[DFT-PBEsol] NbOI2-type NbOClI monolayer, Cl/I bridge-ordered, metals dimerized across Cl, in a form with the metals paired across the other halogen, from a polar start, on its own relaxed lattice (remark: not checked against measurements): energy relative to the polar phase = 107.07 meV per 8-atom cell
[r2SCAN+rVV10] NbOI2-type NbOClBr monolayer, Cl/Br bridge-ordered, metals dimerized across Cl, PE phase, fixed FE cell (remark: not checked against measurements): energy relative to the polar phase = 32.51 meV per 8-atom cell